Calculated properties

According to DFT-r2SCAN, Mg2W3O8 in P6_3mc, No. 186 has a volume per atom of 11.0 Å³/atom.
According to DFT-r2SCAN, Sr3WO6 in P2_1/c, No. 14 has a volume per atom of 14.8 Å³/atom.